Calculated properties

At the rVV10 level, GeBiInTe4 [R3m] shows a formation energy of -0.19 eV per atom. At the optB86b-vdW level, TaTiNb2O8 [Pmmm] (remark: doubtful: it includes the strain energy of another functional's geometry) shows a formation energy of -2.83 eV per atom. According to MACE-MPA-0 (machine-learned potential), trigonal Al5GaN6 [P31m] has a formation energy of -1.31 eV per atom. According to PBEsol, cubic Zn3CdO4 [Pm-3m] has a formation energy of -1.19 eV per atom. According to PBE, HfWO4 [P21] (remark: doubtful: it includes the strain energy of another functional's geometry) has a formation energy of -2.48 eV per atom. At the WC level, tetragonal MoCrB2 [I4_1md] (remark: doubtful: it includes the strain energy of another functional's geometry) shows a formation energy of -0.55 eV per atom. At the PET-OMat-S (machine-learned potential) level, trigonal AuCuSn2 [P3m1] shows a formation energy of -0.13 eV per atom. At the PET-MAD-S 1.6+D3(BJ) (machine-learned potential) level, orthorhombic InAlAsP [Pmn2_1] shows a formation energy of -0.50 eV per atom. According to PBE, orthorhombic PdNiGe2 [Pmn2_1] (remark: doubtful: it includes the strain energy of another functional's geometry) has a formation energy of -0.31 eV per atom. According to PBE, rhombohedral LiAg2In2 [R-3m] has a formation energy of -0.14 eV per atom. At the PBEsol level, NaLi2C3 [Imm2] shows a formation energy of 0.17 eV per atom. At the PBE level, Hf2Ga [I4/mcm] shows a formation energy of -0.40 eV per atom. At the rev-vdW-DF2 level, Hf3ZrS8 [P2/m] (remark: doubtful: it includes the strain energy of another functional's geometry) shows a formation energy of -1.76 eV per atom. According to PBEsol, Zintl phase NaTl has a formation energy of -0.14 eV per atom. In experiments on NaTl (Fd-3m), the formation enthalpy is -37.6 kJ/mol, or -0.195 eV/atom (B32). According to SevenNet-l3i5 (machine-learned potential), orthorhombic Ga2NAs [Pmn2_1] has a formation energy of -0.10 eV per atom. At the PBEsol level, tetragonal TiVMnFe [P4mm] shows a formation energy of -0.36 eV per atom. According to r2SCAN, hexagonal TaVNb4N6 [P-62m] has a formation energy of -1.35 eV per atom. At the PW91 level, trigonal ScGa3Al2N6 [P3m1] (remark: doubtful: it includes the strain energy of another functional's geometry) shows a formation energy of -0.92 eV per atom. At the LDA level, rhombohedral Y4Hf3SnO14 [R-3m] (remark: doubtful: it includes the strain energy of another functional's geometry) shows a formation energy of -3.74 eV per atom. At the MACE-MPA-0 (machine-learned potential) level, a nanosheet of monoclinic TiTaS2Te2 [C2/m] (layer number N = 1) (remark: doubtful: it includes the strain energy of another functional's geometry) shows a formation energy of -0.84 eV per atom. At the MACE-MPA-0 (machine-learned potential) level, trigonal AlVC2 [P3m1] shows a formation energy of 0.05 eV per atom. At the PBEsol level, tetragonal Zr2PtZn [P4mm] shows a formation energy of -0.57 eV per atom. According to PBEsol, trigonal VS2 [P-3m1] (remark: doubtful: it includes the strain energy of another functional's geometry) has a formation energy of -0.95 eV per atom. At the r2SCAN+rVV10 level, rhombohedral NaMoSO [R3m] (remark: doubtful: it includes the strain energy of another functional's geometry) shows a formation energy of -1.29 eV per atom.